Calculated properties

HSE06 gives the (010) surface of MgHgZnS3 [Imm2] (8.0 Å film) an ionization potential of 6.38 eV.
r2SCAN+D3(BJ) predicts that a two-dimensional (2D) nanosheet of NaTaBr6 [C2/m] (1L) has an ionization potential of 7.24 eV.
HSE06 gives the (11-20) surface of SrRu2O6 [P-31m] (5.2 Å film) an ionization potential of 5.94 eV.
r2SCAN gives a (110)-oriented surface of Y2AuP2O [C2/m] (3.8 Å slab) an ionization potential of 5.45 eV.